First-principles data

## the reaction CH2CH2CO* → CHCH2CO* + H* on Ir(100)
optB88-vdW//rev-vdW-DF2 results
remark: not checked against measurements
reaction energy (each species adsorbed separately): -0.17 eV